Calculated properties

Calculations on La2MnPd3P4 (space group P-4m2) with r2SCAN meta-GGA yield an energy of formation of -1.05 eV per atom.
With r2SCAN meta-GGA, we obtain for Y₂GeSi (space group Amm2, No. 38) an energy of formation of -0.93 eV per atom.